{"formula": "ZnB2O4", "sg": "I-4", "case": "non-spin-polarized", "xc": "r2SCAN+U", "crystal density [g cm⁻³]": 4.32, "experimental value": "ZnB2O4 (phase not stated): density = 4.2 g/cm³ (single crystal)"}
{"formula": "Ba4IrO6", "sg": "R-3c", "xc": "r²SCAN", "net spin moment [μB per atom]": 0.00}
{"formula": "Pd13Be11Ga2", "sg": "Immm", "case": "(010) slab", "xc": "RPBE", "C adsorption energy (RPBE) [eV]": 4.53, "ΔE_ads(CH3) at the RPBE level [eV]": 0.90, "RPBE adsorption energy of C relative to that of CH3 [eV]": 3.63}
{"formula": "MnTiTa13W13O77", "sg": "R3", "xc": "HSE", "computed E_g^SOC [eV]": 2.45}
{"formula": "La5Al3Ge3O18", "sg": "P-1", "xc": "HSE", "atomic volume [Å^3/atom]": 11.2}
{"formula": "NaInGeSe4", "sg": "P21", "xc": "HSE", "computed bandgap energy [eV]": 2.46}
{"formula": "Ti4B2O11", "sg": "P2/c", "xc": "r²SCAN", "crystal density [g cm⁻³]": 3.75, "energy above the lowest-energy combination of other phases [meV/atom]": 70, "E_coh [eV per atom]": 6.69}
{"formula": "BiRu3O9", "sg": "R-3", "xc": "r2SCAN+rVV10", "largest site-resolved magnetic moment [μB]": 1.33, "saturation magnetisation μ_0M_s [T]": 0.00}
{"formula": "Ti24Nb2O53", "sg": "C2", "xc": "r2SCAN+U", "first-stage gravimetric O2 release capacity [%]": 0.2}
{"formula": "Na2NiIrO6", "sg": "R3", "xc": "r2SCAN+U", "remark": "the crystal is unstable", "ΔE for O2 release [eV per molecule]": -1.90}
{"formula": "Al23SnB8N32", "sg": "P1", "xc": "HSE", "computed bandgap energy [eV]": 1.90}
{"formula": "WFe3B4", "sg": "Pm", "xc": "r²SCAN", "largest site-resolved magnetic moment [μB]": 2.54, "saturation magnetisation μ_0M_s [T]": 1.13, "magnitude of the spin polarization at the Fermi level [%]": 34, "energetic preference for ferromagnetism over the lowest-lying alternative ordering [meV per magnetic atom]": 7}
{"formula": "Zn2Al", "sg": "I4/mmm", "xc": "r²SCAN", "atomic volume [Å^3/atom]": 15.0}
{"formula": "Ni6PdSi", "sg": "P4/mmm", "xc": "r²SCAN", "net spin moment [μB per atom]": 0.37}
{"formula": "LuBi3O6", "sg": "R-3", "xc": "r²SCAN", "net spin moment [μB per atom]": 0.00}
{"formula": "Cu2Mg7Zn19Te27", "sg": "Imm2", "xc": "DD-r2SCANH with spin-orbit coupling", "DD-r2SCANH minimum direct gap minus fundamental gap [eV]": 0.00}